formula	symmetry	theory	nickel 3d occupation number per atom	band center ε_3d − E_VBM of occupied Ni states [eV]	oxygen 2p occupation number per atom	band center ε_2p − E_VBM of occupied O states [eV]
NiO2	P63/mmc	r²SCAN+U+rVV10	7.9	-3.51	4.7	-2.89